First-principles data

PET-OMat-S (machine-learned potential) predicts that PdAu3Sn6 [P3m1] has an elastic stiffness coefficient c44 of 13.56 GPa, a Poisson's ratio νH in the Hill approximation of 0.420, a longitudinal sound velocity vl (polycrystalline) of 2.920 km/s, a vt (polycrystal) of 1.084 km/s and a Debye temperature ΘD from the average sound velocity of 126.5 K. vdW-DF-cx gives MgIr2Sn2 [P-3m1] (remark: doubtful: it includes the strain energy of another functional's geometry) a formation energy from the elements of -0.33 eV atom⁻¹.